First-principles data

formula & case & theory & remark & O K-edge XANES onset energy at σ = 0.25 Mb [eV] & O K-edge XAS centroid (528–548 eV) [eV] & O K-edge XANES peak energy (peak 1 of 2) [eV] & position of the 2nd of 2 oxygen K-edge absorption peaks [eV] \\
\hline
amorphous multicomponent oxide with In, Ga and Zn cations in a mole ratio of 1:1:4 & O atom (neighbours Ga at 1.94 Å (which has 5 O), Zn at 2.00 Å (4 O), Zn at 2.11 Å (5 O), In at 2.11 Å (5 O)), defect-free, quenched sample 1, 1 eV broadening, energy scale calibrated to ZnO's measured peak & r2SCAN with half a core hole & such values missed their lab check; a learned potential made the glass & 531.73 & 539.00 & 535.6 & 538.4 \\